Calculated properties

Compound	Symmetry	Theory	Remark	Result
IrPt2Cu	Pmmm	SevenNet-0 (machine-learned potential)	doubtful: it relaxed to a cell whose proportions differ from the given one's by over 8%	shear modulus (Hill average) 41.23 GPa; Young's modulus (Hill average) 117.0 GPa; Poisson's ratio (Hill average) 0.418; longitudinal speed of sound in a polycrystal 3.986 km/s; transverse speed of sound in a polycrystal 1.495 km/s; elastic Debye temperature 207.0 K
PdZr$_2$P$_3$	P$\bar{4}$m2	PET-MAD-S 1.6 (machine-learned potential)	-	shear modulus (Hill average) 30.40 GPa; Young's modulus (Hill average) 84.35 GPa; elastic constant C11 194.3 GPa; elastic constant C12 91.03 GPa; elastic constant C13 91.41 GPa; elastic constant C33 188.6 GPa
ZnCdMgS$_3$	P3m1	MACE-MPA-0 (machine-learned potential)	-	shear modulus (Hill average) 19.99 GPa; Young's modulus (Hill average) 53.69 GPa; elastic constant C11 88.65 GPa; elastic constant C12 42.06 GPa; elastic constant C13 37.10 GPa; elastic constant C33 102.9 GPa
Mg2Hg2ZnS5	I-4m2	MACE-MPA-0 (machine-learned potential)	-	shear modulus (Hill average) 19.52 GPa; Young's modulus (Hill average) 52.36 GPa; elastic constant C11 88.85 GPa; elastic constant C12 26.94 GPa; elastic constant C13 48.04 GPa; elastic constant C33 71.37 GPa
IrTi$_3$Zr$_2$	R$\bar{3}$m	SevenNet-0 (machine-learned potential)	-	shear modulus (Hill average) 16.68 GPa; Young's modulus (Hill average) 48.18 GPa; elastic constant C11 149.7 GPa; elastic constant C12 127.8 GPa; elastic constant C13 136.3 GPa; elastic constant C33 248.2 GPa
Cd$_2$SrTeO$_6$	R$\bar{3}$	optPBE-vdW	-	shear modulus (Hill average) 53.87 GPa; Young's modulus (Hill average) 138.5 GPa; elastic constant C11 198.6 GPa; elastic constant C12 83.31 GPa; elastic constant C13 62.93 GPa
In$_2$Al$_5$As$_4$Bi$_3$	R3m	DFT (PBEsol)	-	shear modulus (Hill average) 22.98 GPa; Young's modulus (Hill average) 59.96 GPa; elastic constant C11 84.44 GPa; elastic constant C12 36.35 GPa; elastic constant C13 30.36 GPa; elastic constant C33 96.87 GPa
Pb3Zn2Se2Te3	Cm	MACE-MPA-0 (machine-learned potential)	-	shear modulus (Hill average) 7.27 GPa; Young's modulus (Hill average) 19.06 GPa; highest zone-centre vibration of the computed cell 210.8 cm⁻¹; Poisson's ratio (Hill average) 0.310; longitudinal speed of sound in a polycrystal 2.049 km/s; transverse speed of sound in a polycrystal 1.075 km/s